formula & symmetry & theory & remark & result \\
\hline
orthorhombic Ga$_{3}$CuAgNi$_{3}$ & Pmm2 & r2SCAN meta-GGA & - & N(E) within ~0.2 eV of E$_{F}$ 0.465 states/eV per atom \\
orthorhombic Co$_{2}$MoTi$_{3}$Si$_{2}$Ge & Ima2 & HSE06 hybrid DFT & doubtful: it includes the strain energy of another functional's geometry & enthalpy of formation -0.61 eV atom⁻¹ \\
trigonal HfFr$_{2}$F$_{6}$ & P$\bar{3}$m1 & PET-MAD-S 1.6 (machine-learned potential) & - & G$_{VRH}$ 9.23 GPa; Hill Young's modulus E$_{H}$ 23.88 GPa; elastic stiffness coefficient c$_{11}$ 35.28 GPa; elastic stiffness coefficient c$_{12}$ 17.21 GPa; elastic stiffness coefficient c$_{13}$ 14.17 GPa; elastic stiffness coefficient c$_{33}$ 20.51 GPa \\
trigonal VW$_{5}$N$_{6}$ & P3m1 & MACE-MPA-0 (machine-learned potential) & - & enthalpy of formation -0.28 eV atom⁻¹ \\